Simulation summary

Task: estimate the r2SCAN+D4 result for AsTeCl (Amm2).
Answer: density 4.00 g/cm³ and energy above competing phases 134 meV/atom

Q: What does r²SCAN give for A15 Mo₃Os?
A: The density is 12.94 g/cm³, the energy above competing phases is 26 meV/atom, the cohesive energy is 6.24 eV/atom and the states at Fermi level is 0.909 per eV per atom.
Experimentally, Mo3Os (Pm-3n) has a density of 13.1 g/cm³ (approximate).